DFT results

Calculations on Sn4TiS4Se6 in P3m1 (+1.5% biaxial strain in the (0001) plane) with r2SCAN+D3(BJ) (remark: without LO-TO splitting) yield a highest optical phonon frequency at Γ of 328 cm^-1.
With MACE-MPA-0 (machine-learned potential), we obtain for orthorhombic Tl2Au2Se3S in Amm2, #38 (ε_[010] = -1.2%, uniaxial) (remark: without LO-TO splitting) a highest optical phonon frequency at Γ of 291 cm^-1.
Calculations on tetragonal RbF2 in I4/mmm, #139 (ε_[100] = +2%, uniaxial) with HSE06 hybrid DFT (remark: without LO-TO splitting) yield a highest optical phonon frequency at Γ of 430 cm^-1.
With DFT-LDA, we obtain for rhombohedral LiYTeSe in R3m, #160 (remark: without LO-TO splitting) a highest optical phonon frequency at Γ of 250 cm^-1.